{"formula": "MoTa3", "sg": "Pmma, #51", "xc": "r2SCAN", "occupation n_5d per Ta atom": 4.0, "tantalum 5d band centre (filled states only, Fermi level at zero) [eV]": -1.91, "occupation n_4d per Mo atom": 5.4, "molybdenum 4d band centre (filled states only, Fermi level at zero) [eV]": -1.97}
{"formula": "Rb2GeCl2F4", "sg": "C2/m, #12", "xc": "r2SCAN", "occupation n_3p per Cl atom": 5.5, "VBM-referenced center of mass of the occupied Cl 3p partial DOS [eV]": -0.69, "occupation n_2p per F atom": 5.6, "VBM-referenced center of mass of the occupied F 2p partial DOS [eV]": -2.53}
{"formula": "Hf3ZnN", "sg": "C2/m", "xc": "r2SCAN", "occupation n_5d per Hf atom": 3.0, "hafnium 5d band centre (filled states only, Fermi level at zero) [eV]": -2.39, "occupation n_3d per Zn atom": 9.9, "zinc 3d band centre (filled states only, Fermi level at zero) [eV]": -7.45, "occupation n_2p per N atom": 4.1, "nitrogen 2p band centre (filled states only, Fermi level at zero) [eV]": -5.57}
{"formula": "IrInBa2O6", "sg": "C2/m, #12", "xc": "r2SCAN", "occupation n_5p per Ba atom": 5.9, "VBM-referenced center of mass of the occupied Ba 5p partial DOS [eV]": -11.98, "occupation n_5s per In atom": 0.5, "VBM-referenced center of mass of the occupied In 5s partial DOS [eV]": -6.72, "occupation n_5p per In atom": 0.7, "VBM-referenced center of mass of the occupied In 5p partial DOS [eV]": -4.83}
{"formula": "BaCo2(AsO4)2", "sg": "R-3", "xc": "r2SCAN+U", "occupation n_5p per Ba atom": 6.0, "VBM-referenced center of mass of the occupied Ba 5p partial DOS [eV]": -11.31, "occupation n_3d per Co atom": 7.2, "VBM-referenced center of mass of the occupied Co 3d partial DOS [eV]": -2.60, "occupation n_4s per As atom": 0.5, "VBM-referenced center of mass of the occupied As 4s partial DOS [eV]": -9.36}
{"formula": "InRhCa2", "sg": "Cm, #8", "xc": "r2SCAN+rVV10", "occupation n_4d per Rh atom": 8.8, "rhodium 4d band centre (filled states only, Fermi level at zero) [eV]": -1.93, "occupation n_5s per In atom": 1.5, "indium 5s band centre (filled states only, Fermi level at zero) [eV]": -5.74, "occupation n_5p per In atom": 2.8, "indium 5p band centre (filled states only, Fermi level at zero) [eV]": -2.03}
{"formula": "FeBiBa2S5", "sg": "Pnma, #62", "xc": "r2SCAN+rVV10", "occupation n_5p per Ba atom": 6.0, "VBM-referenced center of mass of the occupied Ba 5p partial DOS [eV]": -12.11, "occupation n_6s per Bi atom": 1.9, "VBM-referenced center of mass of the occupied Bi 6s partial DOS [eV]": -10.08, "occupation n_6p per Bi atom": 2.2, "occupation n_3d per Fe atom": 6.2}
{"formula": "PdMg2H4", "sg": "C2/c, #15", "xc": "r2SCAN", "occupation n_4d per Pd atom": 9.5, "VBM-referenced center of mass of the occupied Pd 4d partial DOS [eV]": -3.34, "occupation n_1s per H atom": 1.5, "VBM-referenced center of mass of the occupied H 1s partial DOS [eV]": -4.42}
{"formula": "HgNa3F6", "sg": "R3, #146", "xc": "r2SCAN", "occupation n_5d per Hg atom": 9.6, "mercury 5d band centre (filled states only, Fermi level at zero) [eV]": -4.96, "occupation n_2p per F atom": 5.7, "fluorine 2p band centre (filled states only, Fermi level at zero) [eV]": -2.25}
{"formula": "CuSbTe2", "sg": "Pnma, #62", "xc": "r2SCAN+rVV10", "occupation n_5s per Te atom": 1.8, "VBM-referenced center of mass of the occupied Te 5s partial DOS [eV]": -11.65, "occupation n_5p per Te atom": 4.4, "VBM-referenced center of mass of the occupied Te 5p partial DOS [eV]": -3.21}
{"formula": "UKO3Br", "sg": "Cmcm, #63", "xc": "r2SCAN", "occupation n_2p per O atom": 4.4, "VBM-referenced center of mass of the occupied O 2p partial DOS [eV]": -2.68, "occupation n_4p per Br atom": 5.5, "VBM-referenced center of mass of the occupied Br 4p partial DOS [eV]": -1.33}
{"formula": "CuYBaTe3", "sg": "Cmcm, #63", "xc": "r2SCAN+rVV10", "occupation n_5p per Ba atom": 6.0, "VBM-referenced center of mass of the occupied Ba 5p partial DOS [eV]": -13.70, "occupation n_4d per Y atom": 1.9, "occupation n_3d per Cu atom": 9.8, "VBM-referenced center of mass of the occupied Cu 3d partial DOS [eV]": -2.18, "occupation n_5s per Te atom": 1.8}
{"formula": "SnPd8Sb2", "sg": "Cm, #8", "xc": "r2SCAN", "occupation n_4d per Pd atom": 9.4, "palladium 4d band centre (filled states only, Fermi level at zero) [eV]": -2.94, "occupation n_5s per Sn atom": 1.4, "tin 5s band centre (filled states only, Fermi level at zero) [eV]": -8.08, "occupation n_5p per Sn atom": 2.5, "tin 5p band centre (filled states only, Fermi level at zero) [eV]": -3.88}
{"formula": "Sc10Sn3As3", "sg": "P-62m", "xc": "r2SCAN", "occupation n_3d per Sc atom": 1.9, "scandium 3d band centre (filled states only, Fermi level at zero) [eV]": -1.73, "occupation n_5s per Sn atom": 1.4, "tin 5s band centre (filled states only, Fermi level at zero) [eV]": -8.04, "occupation n_5p per Sn atom": 3.4, "tin 5p band centre (filled states only, Fermi level at zero) [eV]": -2.55}
{"formula": "C11H6AgNO4", "sg": "P-1, #2", "xc": "r2SCAN+rVV10", "occupation n_4d per Ag atom": 9.9, "VBM-referenced center of mass of the occupied Ag 4d partial DOS [eV]": -1.43, "occupation n_2p per C atom": 2.5, "VBM-referenced center of mass of the occupied C 2p partial DOS [eV]": -5.24, "occupation n_2p per O atom": 4.6, "VBM-referenced center of mass of the occupied O 2p partial DOS [eV]": -3.97}
{"formula": "RhZr", "sg": "Cmcm, #63", "xc": "r2SCAN", "occupation n_4d per Zr atom": 2.9, "zirconium 4d band centre (filled states only, Fermi level at zero) [eV]": -2.83, "occupation n_4d per Rh atom": 8.3, "rhodium 4d band centre (filled states only, Fermi level at zero) [eV]": -3.16}
{"formula": "PuGdBa2O6", "sg": "Fm-3m, #225", "xc": "r2SCAN+U", "occupation n_6d per Pu atom": 1.7, "VBM-referenced center of mass of the occupied Pu 6d partial DOS [eV]": -3.21, "occupation n_5f per Pu atom": 4.7, "VBM-referenced center of mass of the occupied Pu 5f partial DOS [eV]": -1.53, "occupation n_2p per O atom": 4.9, "VBM-referenced center of mass of the occupied O 2p partial DOS [eV]": -2.17}
{"formula": "Cu2Ba3", "sg": "P4/mbm, #127", "xc": "r2SCAN", "occupation n_5p per Ba atom": 6.0, "barium 5p band centre (filled states only, Fermi level at zero) [eV]": -14.48, "occupation n_3d per Cu atom": 9.9, "copper 3d band centre (filled states only, Fermi level at zero) [eV]": -2.83}
{"formula": "Co2P", "sg": "Pm", "xc": "r2SCAN", "occupation n_3d per Co atom": 7.9, "cobalt 3d band centre (filled states only, Fermi level at zero) [eV]": -2.25, "occupation n_3p per P atom": 3.7, "phosphorus 3p band centre (filled states only, Fermi level at zero) [eV]": -5.76}
{"formula": "C7H8ClCuN3O2", "sg": "P-1", "xc": "r2SCAN+rVV10", "occupation n_2p per N atom": 3.6, "VBM-referenced center of mass of the occupied N 2p partial DOS [eV]": -5.48, "occupation n_1s per H atom": 0.7, "VBM-referenced center of mass of the occupied H 1s partial DOS [eV]": -6.29, "occupation n_3p per Cl atom": 5.6, "VBM-referenced center of mass of the occupied Cl 3p partial DOS [eV]": -2.03}
{"formula": "RbK4AuP2", "sg": "P63/mmc", "xc": "r2SCAN+rVV10", "occupation n_3p per P atom": 4.6, "VBM-referenced center of mass of the occupied P 3p partial DOS [eV]": -1.06}
{"formula": "In3AuY2", "sg": "Pmm2, #25", "xc": "r2SCAN", "occupation n_4d per Y atom": 2.1, "yttrium 4d band centre (filled states only, Fermi level at zero) [eV]": -2.17, "occupation n_5d per Au atom": 9.6, "gold 5d band centre (filled states only, Fermi level at zero) [eV]": -4.96, "occupation n_5s per In atom": 1.1, "indium 5s band centre (filled states only, Fermi level at zero) [eV]": -6.29}
{"formula": "SnTa2Ti", "sg": "Cmcm, #63", "xc": "r2SCAN", "occupation n_5p per Sn atom": 3.1, "tin 5p band centre (filled states only, Fermi level at zero) [eV]": -2.89}
{"formula": "RaCe2VO5", "sg": "Immm", "xc": "r2SCAN+U", "occupation n_5d per Ce atom": 1.3, "VBM-referenced center of mass of the occupied Ce 5d partial DOS [eV]": -4.87, "occupation n_4f per Ce atom": 1.2, "VBM-referenced center of mass of the occupied Ce 4f partial DOS [eV]": -0.64, "occupation n_3d per V atom": 3.4, "VBM-referenced center of mass of the occupied V 3d partial DOS [eV]": -1.55}
{"formula": "Sr2La2MgTi3O12", "sg": "P1", "xc": "r2SCAN", "occupation n_5d per La atom": 1.1, "VBM-referenced center of mass of the occupied La 5d partial DOS [eV]": -2.59, "occupation n_4f per La atom": 0.2, "VBM-referenced center of mass of the occupied La 4f partial DOS [eV]": -1.60, "occupation n_3d per Ti atom": 2.0, "VBM-referenced center of mass of the occupied Ti 3d partial DOS [eV]": -3.14}
{"formula": "CoRu", "sg": "Pmma", "xc": "r2SCAN", "occupation n_3d per Co atom": 7.7, "cobalt 3d band centre (filled states only, Fermi level at zero) [eV]": -2.63, "occupation n_4d per Ru atom": 7.3, "ruthenium 4d band centre (filled states only, Fermi level at zero) [eV]": -3.28}
{"formula": "Cs2KGaSb2", "sg": "Ibam", "xc": "r2SCAN+rVV10", "occupation n_5p per Cs atom": 6.0, "VBM-referenced center of mass of the occupied Cs 5p partial DOS [eV]": -9.69, "occupation n_3p per K atom": 6.0, "VBM-referenced center of mass of the occupied K 3p partial DOS [eV]": -14.87, "occupation n_4s per Ga atom": 1.2, "VBM-referenced center of mass of the occupied Ga 4s partial DOS [eV]": -5.96}
{"formula": "Cu2MgY3", "sg": "P4/mmm, #123", "xc": "r2SCAN", "occupation n_4d per Y atom": 2.3, "yttrium 4d band centre (filled states only, Fermi level at zero) [eV]": -1.71, "occupation n_3d per Cu atom": 9.7, "copper 3d band centre (filled states only, Fermi level at zero) [eV]": -3.16}
{"formula": "RuNb2", "sg": "P-3m1, #164", "xc": "r2SCAN", "occupation n_4d per Nb atom": 4.1, "niobium 4d band centre (filled states only, Fermi level at zero) [eV]": -2.61, "occupation n_4d per Ru atom": 7.2, "ruthenium 4d band centre (filled states only, Fermi level at zero) [eV]": -3.16}
{"formula": "ScAgGa", "sg": "Imm2", "xc": "r2SCAN", "occupation n_4p per Ga atom": 2.8, "gallium 4p band centre (filled states only, Fermi level at zero) [eV]": -2.60}
{"formula": "C11H14ClN3O", "sg": "P2_1, #4", "xc": "r2SCAN+rVV10", "occupation n_2p per C atom": 2.7, "VBM-referenced center of mass of the occupied C 2p partial DOS [eV]": -5.14, "occupation n_1s per H atom": 0.6, "VBM-referenced center of mass of the occupied H 1s partial DOS [eV]": -6.69, "occupation n_2p per O atom": 4.7, "VBM-referenced center of mass of the occupied O 2p partial DOS [eV]": -3.60}
{"formula": "SnAu3Ba2", "sg": "Imm2, #44", "xc": "r2SCAN", "occupation n_5p per Ba atom": 6.0, "barium 5p band centre (filled states only, Fermi level at zero) [eV]": -13.93, "occupation n_5d per Au atom": 9.8, "gold 5d band centre (filled states only, Fermi level at zero) [eV]": -4.44, "occupation n_5s per Sn atom": 1.7, "tin 5s band centre (filled states only, Fermi level at zero) [eV]": -7.21}